At the LDA level, Al substituting for Ga (site 1 of 2) in monoclinic Ga2S3 (space group Cc) (1 in 16) (remark: doubtful: it includes the strain energy of another functional's geometry) shows a substitution energy of -1.00 eV. According to PET-MAD-S 1.6 (machine-learned potential), the (11-20) surface of TiNbCAs (space group P-6m2) (4.9 Å film) has a surface energy of 2.39 J/m². According to optB88-vdW, a Ge-for-In substitution (site 1 of 3) in Pt$_3$In$_2$ (space group P6$_3$/mmc, no. 194) (1 in 16) has a density of states within about 0.4 eV of the Fermi level of 0.226 states/eV per atom. At the HISS level, a (110)-oriented Nb$_2$VAu surface (space group P4/mmm, no. 123) (9.1 Å film) shows a work function of 4.23 eV. At the r²SCAN level, Se substituting for S (5-fold site) in In3S4 (space group P-1) (1 in 20) shows a density of states within about 0.4 eV of the Fermi level of 0.184 states/eV per atom. At the AM05 level, Na$_3$NbSe$_4$ (space group I$\bar{4}$3m, no. 217) shows a hole mass (harmonic mean over directions) of 0.670 m_e. At the optB88-vdW level, Sc$_3$Pd$_2$Al$_2$Ga$_2$ (space group Pm, no. 6) shows a density of states within about 0.4 eV of the Fermi level of 0.592 states/eV per atom. At the GGA-PBEsol level, a Cr-for-vanadium substitution (5-fold site) in Ti$_2$V$_3$C$_4$ (space group C2/m, no. 12) (1 in 9) shows a density of states within about 0.4 eV of the Fermi level of 0.433 states/eV per atom. According to LDA, Ba substituting for K (site 1 of 2) in K2ScTlI6 (space group R3) (1 in 8) has a computed widest gap near the Fermi level of 2.220 eV and a computed gap between filled and empty levels of 0.000 eV. At the r²SCAN level, Ge substituting for C (site 3 of 8) in Ti3Si5C8 (space group Pm) (1 in 16) shows a computed widest gap near the Fermi level of 0.478 eV and a computed gap between filled and empty levels of 0.478 eV. According to HISS+SOC, a sheet of ScSe2 (space group P-1) (3 layers) has a computed band gap of 2.46 eV. According to GGA-PBEsol, a neutral Ir vacancy in Ba2IrCu (space group R3m) (28-atom cell, from the pure elements) has a formation energy of 0.70 eV. According to HSE, a (11$\bar{2}$0)-oriented La$_2$PdNiSb$_2$ surface (space group P$\bar{6}$m2, no. 187) (9.0 Å film) has an ionization potential of 4.02 eV. At the HISS level, a (100) film of CaInN (about 11 Å thick (on the ordered crystal's own axes)) shows a density of states within about 0.2 eV of the Fermi level of 0.107 states/eV per atom. At the LDA level, Pb substituting for Sn in V3Sn (space group P4/mmm) (1 in 8) shows a density of states within about 0.4 eV of the Fermi level of 1.013 states/eV per atom. According to vdW-DF2, a neutral H-site vacancy in cubic K$_2$LiAlH$_6$ (40-atom cell, from the pure elements) has a formation energy of 1.68 eV. At the r²SCAN+rVV10 level, a Hg-for-Zn substitution in MnZnGa$_2$ (space group P4/mmm, no. 123) (1 in 8) shows a density of states within about 0.4 eV of the Fermi level of 0.246 states/eV per atom, a net spin moment of the cell of 0.000 μB and a largest spin moment on one atom of 3.720 μB. At the r²SCAN+SOC level, a neutral Ge-site vacancy (5-fold site) in La$_2$Zn$_4$SnGe$_3$ (space group P$\bar{4}$m2, no. 115) (30-atom cell) shows a density of states within about 0.4 eV of the Fermi level of 0.276 states/eV per atom. At the SevenNet-0 (machine-learned potential) level, a Se-for-N substitution (site 1 of 2) in tetragonal Nb$_4$N$_3$ (1 in 15) shows a substitution energy of 2.69 eV. At the GGA-PBEsol level, Cu$_6$Zn$_5$Al (space group Cmmm, no. 65) shows an elastic Debye temperature of 347.4 K. At the HSE level, As substituting for O (3-fold site) in ScIn2AlO6 (space group C2/m) (1 in 24) shows a substitution energy of 6.25 eV. According to r²SCAN+D3(BJ), Hf2ZrTaS8 (space group C2/m) has a density of states within about 0.4 eV of the Fermi level of 0.307 states/eV per atom. At the LDA level, a sheet of Co2AsTe2 (space group P63/mmc) (2 layers) shows a density of states within about 0.2 eV of the Fermi level of 0.574 states/eV per atom. According to r²SCAN, a (010)-oriented TaNb$_2$Mo$_3$ surface (space group Cmm2, no. 35) (11.4 Å film) has a mean distance to the nearest neighbour of 2.727 Å, a distance between the film's outermost nuclei of 9.270 Å and a shortest distance between two atoms of 2.687 Å. At the B3LYP level, Mo substituting for Ga in chalcopyrite AgGaS2 (space group I-42d) (1 in 10) shows a computed widest gap near the Fermi level of 1.226 eV, a computed gap between filled and empty levels of 1.226 eV, a net spin moment of the cell of 1 μB and a largest spin moment on one atom of 0.669 μB. Experimentally, undoped AgGaS2 (I-42d) has a band gap of 2.7 eV (300 K, thermal gap). According to HSE12s, ZrV$_2$Ga$_4$ (space group I4/mmm, no. 139) has a density of states within about 0.2 eV of the Fermi level of 0.303 states/eV per atom. According to GGA-PBEsol, CaAuGa$_6$ (space group P4/mmm, no. 123) has a density of states within about 0.4 eV of the Fermi level of 0.286 states/eV per atom. At the r²SCAN+D3(BJ) level, a 2D slab of ZrSnS$_2$Se$_2$ (space group Cm, no. 8) (2 layers) (remark: doubtful) shows an electron affinity of 6.28 eV. At the optB88-vdW level, Co$_2$InSn$_2$Pb (space group Cmmm, no. 65) (remark: doubtful: it includes the strain energy of another functional's geometry) shows an energy of mixing from CoInSn and CoSnPb in the P4/mbm structure of 4.046 meV/atom. According to GGA-PBEsol, YSc$_2$N (space group R$\bar{3}$m, no. 166) has a lowest optical phonon at the zone centre (negative if imaginary) of 49.25 cm⁻¹. At the PET-OMat-S (machine-learned potential) level, a Ti-for-Sc substitution in cryolite-type sodium hexafluoroscandate (1 in 4) shows a substitution energy of 2.23 eV. According to HSE, a (010)-oriented ordered GaP$_{0.6}$Sb$_{0.4}$ surface (space group Imm2, no. 44) (10.1 Å film) has an electron affinity of 3.98 eV.